Computed values

crystal & theory & remark & segregation energy from its most stable site in bulk Rh (negative if bound) [eV] \\
\hline
C diffusion along the Σ9 (114)[1-10] symmetric tilt grain boundary in fcc Rh & DFT-r2SCAN & this method missed its lab check & -0.55 \\